First-principles data

| Compound | Symmetry | Method | Heat of formation [eV/atom] |
|---|---|---|---|
| trigonal AgYS2 | P3m1 | r²SCAN | -1.56 |